- InNb6O5(BO3)2 (P-3m1): DFT-r2SCAN formation energy -2.2 eV/atom
- Li2Ca6Mg3ZrS12 (C2/m): DFT-r2SCAN formation energy -2.1 eV/atom
- Cu3GeTa3O11 (R-3c): r²SCAN+U formation energy -2.3 eV/atom
- CsRh₄GeSiAs (P4/mmm, no. 123): DFT-r2SCAN formation energy -0.6 eV/atom
- Sc₇W₉C₁₆ (R-3m, no. 166): DFT-r2SCAN formation energy -0.4 eV/atom
- Ta₂W₆CoAl (Pmma, no. 51): DFT-r2SCAN formation energy -0.1 eV/atom
- ordered BaTe₀.₅Se₂.₅ (Pmmn, no. 59): DFT-r2SCAN formation energy -1.2 eV/atom
- La4AsP3 (Pm-3m): r²SCAN+rVV10 formation energy -1.8 eV/atom
- CdIn₂GeN₄ (Pmn2₁, no. 31): DFT-HSE06 formation energy 0.0 eV/atom
- Ni₇Ga₂O₁₀ (P-1, no. 2): DFT-HSE06 formation energy -1.6 eV/atom
- Zr₂TaC₂N (P-3m1, no. 164): DFT-r2SCAN formation energy -1.3 eV/atom
- Li₄Sr₂CaSi₂N₆ (C2/m, no. 12): HSEsol formation energy -1.1 eV/atom
- ilmenite NaNbO₃: HSE06+D3 formation energy -2.6 eV/atom [expt.: NaNbO3 (Pbcm): formation enthalpy = -1315.9 kJ/mol (298 K)]
- CsIrPtSi₂ (I-4m2, no. 119): DFT-r2SCAN formation energy -0.6 eV/atom
- Co₅Pt₆Si (P-3m1, no. 164): DFT-r2SCAN formation energy -0.2 eV/atom
- SrN₂ (I4/mmm, no. 139): DFT-r2SCAN formation energy -0.7 eV/atom